Q: What does r²SCAN+rVV10 give for the titanium aluminum silicide Ti<sub>2</sub>AlSi<sub>3</sub> (Amm2, orthorhombic)?
A: The formation energy is -0.6 eV per atom.

Task: estimate the r²SCAN+rVV10 result for intermetallic Hg<sub>13</sub>Cd<sub>2</sub> (R-3m, rhombohedral).
Answer: density 12.47 g/cm³, cohesive energy 0.78 eV/atom and states at Fermi level 0.34 per eV per atom